LuPb2 (I4/mmm, No. 139), (100) surface plane, 7.7 Å film; GGA-PBEsol; density of states within about 0.2 eV of the Fermi level 1.152 states/eV per atom
Fe4Co8In3Ga (Pm-3m); GGA-PBEsol; energy of formation 0.01 eV/atom
Mg2FeRh4Ge (P4/mmm, No. 123); r²SCAN; density of states within about 0.4 eV of the Fermi level 0.238 states/eV per atom; spin polarisation near the Fermi level -0.92 %; largest spin moment on one atom 3.538 μB
MnPt2Ni5 (Pmmm), Ag substituting for Ni (site 2 of 4), 1 in 20; GGA-PBEsol; lattice constant a 3.640 Å; lattice constant b 3.624 Å; lattice constant c 7.313 Å; mean distance from the doped site to its 12 nearest neighbours 2.632 Å; change in volume per atom 1.642 %
Cu2CdGeSeS3 (Cm); HSE06; calculated band gap 1.46 eV
MnFe2Pt2Ni (P2/m, No. 10), Al(Pt), 1 in 16; r²SCAN; substitution energy 0.30 eV
TaNbRu3Co3 (P-4m2, No. 115); r²SCAN; energy of formation -0.10 eV/atom
ScPdGa (Pnma, No. 62); LDA; density of states within about 0.4 eV of the Fermi level 0.568 states/eV per atom
Ga3SeS2, Cd(Ga) (site 4 of 6) in a sheet, 1 in 18; HSE06 (remark: doubtful: it includes the strain energy of another functional's geometry); substitution energy 1.43 eV
CaMnIn5 (P4/mmm, No. 123), V(Ca)⁰, 28-atom cell, from the pure elements; r²SCAN; defect formation energy 1.98 eV
SrBi2O6 (P-31m, No. 162), (11-20) surface plane, 5.6 Å film; r²SCAN; surface energy 0.99 J/m2
EuFe2P2 (I4/mmm, No. 139), V(Fe)⁰, 25-atom cell; r²SCAN (remark: doubtful); density of states within about 0.4 eV of the Fermi level 1.131 states/eV per atom; spin polarisation near the Fermi level 58.00 %; net spin moment of the cell 34.41 μB; largest spin moment on one atom 6.409 μB
L10 FeNi, (110) surface plane, 3.5 Å film; MACE-MPA-0 (machine-learned potential); surface energy 2.08 J/m2
FeBi2 (I4/mcm, No. 140), Cd(Bi), 1 in 16; LDA (remark: doubtful: it includes the strain energy of another functional's geometry); substitution energy -0.31 eV
TaW7 (P-4m2, No. 115); PET-MAD-S 1.6 (machine-learned potential); shear modulus (Hill average) 120.3 GPa; Young's modulus (Hill average) 307.7 GPa; highest zone-centre vibration of the computed cell 248.7 cm⁻¹; energy of mixing from Ta and W in the Pm-3n structure -23.75 meV/atom; Poisson's ratio (Hill average) 0.279; longitudinal speed of sound in a polycrystal 4.598 km/s
Sc2HfIn3 (P4/mmm, No. 123), (101) surface plane, 6.1 Å film; r²SCAN; work function 3.70 eV